Computed values

At the r²SCAN level, YNb4N5 (space group R-3m) shows a bulk modulus of 294 GPa.
According to r²SCAN, Eu2ZrNb2O10 (space group C2/c) has a volume of 12 Å³ per atom.
According to r2SCAN+D4, (CNCl)2(CO2) (space group P-3m1) has a net magnetic moment of 0.0 μB per atom.
At the r2SCAN+rVV10 level, Co(OH)Cl (space group P63mc) shows a computed least direct gap of 1.74 eV.
According to r2SCAN+U fit to orders, Monte Carlo, paramontroseite VO2 has a Curie temperature by the fit to orders of 98 K.
At the r²SCAN level, BaCd2 (space group P63/mmc) shows a net magnetic moment of 0.0 μB per atom.
According to r²SCAN, TlAgW2O8 (space group P2) has a formation energy of -1.7 eV per atom.
At the r²SCAN level, NaTiS2 (space group R-3m) (remark: the magnetic order is undecided) shows a largest atomic moment of 0.73 μB, a magnetisation of 0.00 T and a lead of parallel spins over the best other order of -1 meV per magnetic atom.
According to r2SCAN+rVV10, La3SnSe3 (space group C2) has a formation energy of -2.0 eV per atom.
According to HSE, ordered Rb0.8Li0.2Cl (space group P4/m) has a computed band gap of 6.2 eV.
According to r²SCAN, Na2LiCoO4 (space group P-1) (remark: the magnetic order is undecided) has a largest atomic moment of 1.27 μB, a magnetisation of 0.30 T and a lead of parallel spins over the best other order of 0.0 meV per magnetic atom.
According to GGA-PBE, Cs4Na2O (space group I4/mmm) has a computed band gap of 0.1 eV.
According to r²SCAN, Mg2Ni3O5 (space group R-3m) has a net magnetic moment of 0.2 μB per atom.
At the r²SCAN level, Na2Au3Tl2 (space group P6/mmm) shows a volume of 23 Å³ per atom.
At the HSE level, Na2PdO2 (space group Immm) shows a computed least direct gap of 3.76 eV.
At the r²SCAN level, Sc2AlGe2 (space group Immm) shows a volume of 18 Å³ per atom.